| formula | case | functional | remark | result |
|---|---|---|---|---|
| a free-standing (-101) film of 8 cation layers cut from monoclinic (P21/c) ZrO2 | with 3 H2O taken up on each face per 35 Å² cell | r2SCAN+rVV10 | the same calculation in HSE06 missed its lab check; sensitive to the arrangement of H; the k-mesh can miss a band edge | E_vac − E_VBM(bulk) averaged over both surfaces 6.40 eV |
| gaseous GeF3I | name: trifluoroiodogermane | r2SCAN-D4//ωB97X-D3(BJ) | not checked against measurements; probably a little low, as the bonds to iodine come out too short | EA (vertical) 0.75 eV; vertical detachment energy of the anion 3.49 eV |
| bare Ru(0001) | reaction [C4H9N]H* + HfCp(NMe2)3 → [C4H9N]Hf(C5H5)(NMe2)2* + HNMe2 (HfCp(NMe2)3 = (cyclopentadienyl)tris(dimethylamido)hafnium) at a full inhibitor layer of butylamine (bound by BuNH2 → C4H10N* + ½ H2; 2.5 per nm²), 1.57 nm² cell | r2SCAN+rVV10 | an unconfirmed saddle | QTAIM charge of the reacting H atom at the transition state 0.46 e; QTAIM charge of the reacting Hf atom at the transition state 2.34 e |
| InGaZnO₄ with an amorphous structure | O atom (bonded to 2 In, 1 Ga and 1 Zn; 3.21 Å from the defect) at interstitial H (charge -1; as a hydroxyl; nearest metals Ga at 2.4 Å, Ga at 2.5 Å, Ga at 2.7 Å, In at 2.8 Å and Ga at 2.9 Å) | r2SCAN meta-GGA | such values missed their lab check; a learned potential made the glass; it may ionize in a larger cell; metals trap two of the electrons, and in HSE06 such forms are almost never as stable as charge +1; the sign means little, as η is near 1 | electric quadrupole coupling constant C_Q of the O-17 nucleus 2.08 MHz; quadrupolar asymmetry 0.92 |